| Formula | Symmetry | Case | Theory | Remark | Result | experimental value |
|---|---|---|---|---|---|---|
| VCu2NaSe4 | #111 | - | PBEsol | doubtful | CBM effective mass 2.46 m_0 | - |
| Bi2TlIn | #122 | - | SevenNet-0 (machine-learned potential) | - | atomic volume 41.2 Å^3/atom | - |
| Cu2ZrSiGe | #63 | - | r2SCAN+SOC | - | E_form -0.41 eV per atom | - |
| Ru3HfB | #221 | - | HISS+SOC | - | average DOS within approximately ±0.2 eV of the Fermi level 0.221 states/eV per atom | - |
| PbCd3Se4 | I-42m | - | LAK | - | CBM effective mass 0.48 m_0 | - |
| IBr3 | #2 | - | PET-OMAD-S+D3(BJ) (machine-learned potential) | - | atomic volume 31.0 Å^3/atom | - |
| Sc2AlN3 | P-3m1 | +2.4% biaxial strain in the (0001) plane | sX-LDA | - | calculated VBM–CBM gap 1.19 eV | - |
| SnGe2 | P-3m1 | - | PET-MAD-S 1.6 (machine-learned potential) | - | atomic volume 27.1 Å^3/atom | - |
| 3C-germanium carbide | - | - | r2SCAN | - | atomic volume 11.9 Å^3/atom | - |
| Sn3GeTe4 | #221 | - | LDA | - | E_form -0.21 eV per atom | - |
| YInSe2 | Amm2 | - | PBEsol | - | bulk modulus B_0 66 GPa | - |
| Ga3SrBa2 | #2 | - | PET-OMAD-S (machine-learned potential) | - | VRH shear modulus G 12.69 GPa; Young's modulus (Voigt–Reuss–Hill average) 31.96 GPa; max. Γ phonon freq. (computed cell) 218.0 cm-1; formation energy referenced to the R-3m phases of BaGa and SrGa -1.633 meV/atom; ν_H 0.259; polycrystalline longitudinal sound velocity 2.998 km s⁻¹ | - |
| AuAg2Zr | #139 | - | r2SCAN | - | lowest optical-branch frequency at the BZ center (negative for an imaginary mode) 99.29 cm-1 | - |
| SnInAlSrO6 | #146 | +1% biaxial strain parallel to (11-20) | r2SCAN | - | energy relative to the unstrained structure 1.859 meV/atom; average in-plane normal stress (+ tensile, − compressive) 2.030 GPa | - |
| scheelite-type BaWO4 | I41/a | +3% biaxial strain in the (001) plane, other dimensions held | DD-r2SCANH | - | calculated VBM–CBM gap 8.01 eV | - |
| InAgPdPt | #47 | - | r2SCAN | - | unit-cell edge length a 3.826 Å; lattice parameter b 4.140 Å; length of lattice vector c 4.197 Å; volumetric mass density 13.09 g/cm³; nearest-neighbor distance averaged over all atoms 2.819 Å | - |
| In2Sc2YN5 | #139 | - | HSE06 | - | CBM effective mass 0.37 m_0 | - |
| SnMo3Nb3Ge | #146 | - | mBEEF | doubtful: it includes the strain energy of another functional's geometry | E_form -0.24 eV per atom | - |
| Zn4As2IBr | #82 | - | MACE-MPA-0 (machine-learned potential) | - | atomic volume 27.4 Å^3/atom | - |
| Y2CN2O2 | P-3m1 | - | SevenNet-l3i5 (machine-learned potential) | - | atomic volume 14.3 Å^3/atom | - |
| In3GaTe2Se2 | R3m | +1.5% shear strain between [1-100] and [11-20] | PET-MAD-S 1.6+D3(BJ) (machine-learned potential) | - | energy relative to the unstrained structure 0.390 meV/atom; shear stress σ_s 0.300 GPa | - |
| In2B3As2Sb3 | Imm2 | - | r2SCAN+SOC | doubtful: it includes the strain energy of another functional's geometry | E_form 0.27 eV per atom | - |
| Li2NaAs | #160 | - | PBEsol | - | CBM effective mass 0.10 m_0 | - |
| magnesium metasilicate (MgSiO3) | #155 | under 6 GPa pressure | r2SCAN | - | calculated minimum direct band gap 6.633 eV | MgSiO3 (enstatite, Pbca) at ambient pressure: band gap = 8.8 eV (300 K, normal-incidence specular reflectance) |